First-principles data

With r2SCAN + Kubo-Greenwood on PBEsol geometries, we obtain for randomly distributed P_Mo substitutional defects in Mo (molybdenum) [Im-3m] (N_defects/N_sites = 12.0/100, static ions, directional average) (remark: not checked against measurements) a residual resistivity of 87.6 μΩ cm and a residual resistivity per defect concentration of 7.3 μΩ cm per % of sites.
With LDA + Kubo-Greenwood on PBEsol geometries, we obtain for randomly placed Al atoms on Ni sites in NiAl [Pm-3m] (6.1 per 100 lattice sites, or 12% of the Ni sites, atoms at rest, averaged over directions) (remark: not checked against measurements) a residual resistivity of 13.5 μΩ cm and a residual resistivity per defect concentration of 2.2 μΩ cm per % of sites.
With LDA + Kubo-Greenwood on PBEsol geometries, we obtain for anti-site disordering in Al1 Os1 [Pm-3m] (chemical long-range order 0.75 on a scale from 0 for random to 1 for ordered, stationary atoms, mean over directions) (remark: not checked against measurements; run without spin, though such a defect may be magnetic; spin-orbit coupling, which is left out, would probably raise it) a residual resistivity of 142 μΩ cm.
With r2SCAN + Kubo-Greenwood on PBEsol geometries, we obtain for randomly distributed Al_Ti substitutional defects in TiN (titanium nitride) [Fm-3m] (c = 12.0/100 per lattice site, or 24% relative to Ti sites only, static ions, directional average) (remark: not checked against measurements) a residual resistivity of 68.6 μΩ cm and a residual resistivity per defect concentration of 5.7 μΩ cm per % of sites.